First-principles data

| Formula | Symmetry | Case | Functional | Remark | Result |
|---|---|---|---|---|---|
| NaCl | Fm-3m | (110) surface, 15.8 Å slab, with a stepped cut in a cell of 5.60 × 7.92 Å | r2SCAN meta-GGA | may be a surface state | ionisation potential (vacuum level minus highest occupied level) 6.92 eV |
| Si | Fd-3m | decohesion at a (111) layer of beryllium atoms substituting for silicon, 1.95 Be atoms/nm² (1 per 4 primitive surface cells), charge-neutral supercell, cleaved between atomic layers 2.36 Å apart, Be on the relaxed cleavage surface | r2SCAN meta-GGA | may depend on the slab's thickness; may be a surface state | ionisation potential of the surface with Be (vacuum level minus highest occupied level) 5.00 eV |
| CaF2(110) surface | Fm-3m | fluorite-type structure, 15.4 Å slab, with a stepped cut in a cell of 3.84 × 10.87 Å | r2SCAN meta-GGA | may be a surface state | ionisation potential (vacuum level minus highest occupied level) 7.66 eV |
| CSi(10-10) surface | P63mc | 4H polytype, 16.0 Å slab, relaxed in the 1×1 cell, cut between atomic planes 0.89 Å apart, with Si and C outermost on both sides | r2SCAN meta-GGA | may be a surface state | ionisation potential (vacuum level minus highest occupied level) 5.23 eV |
| LiTaO3 | R3c | (11-20) surface, LiNbO3-type structure, 15.4 Å slab, relaxed in the 1×1 cell, a cut that shares one atomic plane's atoms between the two sides, with Li and Ta outermost on both sides | r2SCAN meta-GGA | may depend on the slab's thickness; the slab may have begun to change phase, so it may depend on the thickness; may be a surface state | ionisation potential (vacuum level minus highest occupied level) 7.47 eV |
| InP | F-43m | cleavage through a sheet of interstitial H in the (110) plane, 8.11 H per nm² or 2 per primitive cell of the plane, neutral cell, cut between atomic planes 2.09 Å apart, with In and P outermost on both sides, with H on the relaxed surface after cleaving | r2SCAN meta-GGA | may be a surface state | ionisation potential of the surface with H (vacuum level minus highest occupied level) 5.25 eV |
| AlN | P63mc | decohesion at a (10-10) layer of magnesium atoms substituting for aluminum, wurtzite (B4), planar density of Mg: 1.62 at./nm² (1 per 4 planar primitive cells), electrically neutral cell, cut through the 1.79 Å interlayer gap, termination: Al and N on both sides, Mg on the relaxed post-cleavage surface | r2SCAN meta-GGA | may depend on the slab's thickness; may be a surface state | ionisation potential of the surface with Mg (vacuum level minus highest occupied level) 5.15 eV |
| PbTe | Fm-3m | (100) surface, 16.3 Å slab, relaxed in the 1×1 cell, cut between atomic planes 3.27 Å apart, with Pb and Te outermost on both sides | r2SCAN meta-GGA | may be a surface state | ionisation potential (vacuum level minus highest occupied level) 4.76 eV |